{"compound": "4H-silicon carbide", "system": "Sc-for-Si substitution, 4H, Si(k) site, q = -1, free-carrier scattering neglected, directionally averaged", "method": "r²SCAN + T-matrix and Boltzmann transport", "remark": "this method missed its lab check on dopants that give free carriers; the defect's scattering is probably a little low", "phonon thermal conductivity at 300 K and a defect density of 1 × 10¹⁷ cm⁻³ [W/mK]": 427, "κ_lat(300 K) at a defect concentration of 1×10¹⁸ cm⁻³ [W/mK]": 417, "phonon thermal conductivity at 300 K and a defect density of 1 × 10¹⁹ cm⁻³ [W/mK]": 352, "κ_latt(300 K) at a defect concentration of 1×10²⁰ cm⁻³ [W/mK]": 214, "lattice part of the thermal conductivity at 300 K with 1 × 10²¹ defects per cm³ [W/mK]": 95.3}
{"compound": "decomposition of surface-bound CF into carbon and F adatoms on Cu(111)", "method": "harmonic transition-state theory on optB88-vdW//rev-vdW-DF2", "remark": "the same calculation in rev-vdW-DF2 missed its lab check on barriers", "log10 of the forward rate constant in s⁻¹ at 200 °C": -4.4, "log10 of the forward rate constant in s⁻¹ at 300 °C": -1.3, "log10 of the forward rate constant in s⁻¹ at 400 °C": 0.9, "log10 of the reverse rate constant in s⁻¹ at 300 °C, per site at unit coverages": 3.8}
{"compound": "diamond cubic Si", "space_group": "Fd-3m", "system": "interstitial Be, charge +2, Td symmetry", "method": "DFT-r2SCAN", "average Be–Si bond length (4 bonds of the defect Be, 64-site supercell, single k-point) [Å]": 2.404, "total magnetic moment (spin contribution) [μ_B]": 0}
{"compound": "SiO2(101) (α-cristobalite, single SiOH: 4.9 nm⁻²)", "system": "C atom (in C10H23MoN3; bonded to N and 3 C; one of 2 alike) of the adsorbed product of the step O-Mo(NtBu)2(NMe2)* + O → O-Mo(NtBu)2(NMeCH2)* + OH (earlier: Mo(NtBu)2(NMe2)2 binds at O-H and loses NMe2 as HNMe2), coverage = 0.61/nm2", "method": "r²SCAN+rVV10", "remark": "the product may have lower forms", "d(C–N) [Å]": 1.45, "C-C bond distance [Å]": 1.53, "vertical distance above the highest heavy atom of the adsorbate-free surface [Å]": 2.5}
{"compound": "Pb(OH)3⁻ (aq)", "system": "trigonal pyramidal, S = 0", "method": "ωB97M-V/SMD//B3LYP-D4 with 12 explicit outer waters", "mean net charge of the outer water shell from IAO population analysis [e]": -0.55}
{"compound": "a random hcp Ti0.917Al0.083 alloy", "method": "DFT-r2SCAN", "cell length a [Å]": 2.917, "lattice constant c [Å]": 4.646, "average Al-Al bond length, d_avg [Å]": 2.806, "mean d(Al-Ti) [Å]": 2.878, "average Ti-Ti bond length, d_avg [Å]": 2.897}
{"compound": "Ru(0001), with a quarter layer of O in hcp hollows (2×2)", "system": "surface Ru atom (bonded to 9 Ru, and to F of the adsorbate; 1.2 Å below the adsorbate-free surface's top heavy atom) beside adsorbed atomic F, coverage 0.99 per nm²", "method": "r²SCAN+rVV10", "shortest Ru–Ru bond length [Å]": 2.57, "maximum Ru–Ru bond length [Å]": 2.71, "surface–adsorbate Ru–F bond length [Å]": 1.92}
{"compound": "the reaction MoH2(EtCp)2* + H* → MoH2(EtCp)* + EtCpH* on Mo(110)", "system": "EtCpH: 1-ethylcyclopentadiene", "method": "optB88-vdW//rev-vdW-DF2", "remark": "this method puts whole depositions too far uphill", "reaction energy at infinite separation of the adsorbed species [eV]": 0.20}
{"compound": "a-InGaZnO4 with OH coverage of 6.9 nm⁻²", "system": "Zn atom (bonded to 2 C, and to O of the surface) of intact adsorbed ZnMe2, coverage = 0.86/nm2", "method": "PBEsol ΔSCF on r²SCAN+rVV10 geometries", "remark": "its lab check passed, but had no case like this; one small patch, and a learned potential made the glass; the surface is metastable, as it has a lower form; its calibration, in a metal, may not carry over", "BE(Zn 2p3/2) relative to E_vac of the surface prior to adsorption (single-line experimental calibration) [eV]": 1026.38}
{"compound": "wurtzite AlN with Gd on 33.3% of the cation sites", "system": "(0001) film at +3% biaxial strain, one quasi-random Al32Gd16N48 cell", "method": "DFT-PBEsol", "remark": "not checked against measurements", "longitudinal wave velocity along the c axis at constant electric displacement [km s⁻¹]": 6.63}
{"compound": "gas-phase reaction NbF5 + CH3OH → Nb(CH3O)F4 + HF", "method": "PBE0-D3(BJ)//ωB97X-D3(BJ)", "remark": "the same calculation in ωB97M-V missed its lab check on transition metals' reaction enthalpies", "298 K reaction enthalpy [kJ/mol]": 2.0}
{"compound": "WHCl4 + Cl channel of gas-phase WHCl5 dissociation", "method": "B2GP-PLYP-D3(BJ)//ωB97X-D3(BJ)", "remark": "not checked against measurements", "0 K bond dissociation energy [eV]": 2.32}
{"compound": "bare C54-TiSi2(001)", "system": "reacted TaCl5 (split into Cl4Ta (on Si and Ti) and Cl (on Ti)), coverage 0.64 per nm²", "method": "r²SCAN on r²SCAN+rVV10 geometries", "remark": "the thin slab distorts; the surface is metastable, as it has a lower form; other products may be lower", "surface work function in the presence of the adsorbate [eV]": 4.45}
{"compound": "bare (11-20) face of GaN", "system": "reaction N2H4(g) → N2H3* + H* (dissociative adsorption; N2H3 goes to the Ga atom and H to the N atom) at two bonded surface atoms (bare Ga and bare N), 1.14 nm² surface cell", "method": "r²SCAN+rVV10", "d(N–Ga) of the new bond in the product [Å]": 1.95, "d(H–N) of the new bond in the product [Å]": 1.02}
{"compound": "dissociation of adsorbed RuH2(PF3)2 into RuH(PF3)2* and H* on Al-terminated RuAl(100)", "method": "harmonic transition-state theory on optB88-vdW//rev-vdW-DF2", "remark": "the same calculation in rev-vdW-DF2 missed its lab check on barriers", "log10 of the forward rate constant in s⁻¹ at 200 °C": -0.2, "log10 of the forward rate constant in s⁻¹ at 300 °C": 2.2, "log10 of the forward rate constant in s⁻¹ at 400 °C": 3.9, "log10 of the reverse rate constant in s⁻¹ at 300 °C, per site at unit coverages": 6.4}
{"compound": "AlN (aluminum nitride)", "system": "Cd-for-Al substitution, charge -1, atom: Al with 4 N at 1.83 to 1.91 Å, 3.1 Å from the defect", "method": "PBEsol ΔSCF on r²SCAN geometries", "remark": "such values missed their lab check, which had only other elements", "EB(Al 2p) − EB(Al 2p, perfect crystal) [eV]": -0.65}